{"compound": "In2SnS", "space_group": "I-42d", "system": "+1.5% strain applied along the [110] axis", "method": "DFT-r2SCAN", "atomic volume [Å3/atom]": 31.3}
{"compound": "Be2Si2P3Bi", "space_group": "C2", "method": "DFT-PBEsol", "atomic volume [Å3/atom]": 18.6}
{"compound": "TaCuGeSi", "space_group": "P4/nmm", "method": "DFT (LDA)", "atomic volume [Å3/atom]": 14.1}
{"compound": "GeSi5", "space_group": "I-4m2", "system": "at 2 GPa", "method": "PET-OMat-S (machine-learned potential)", "atomic volume [Å3/atom]": 20.4}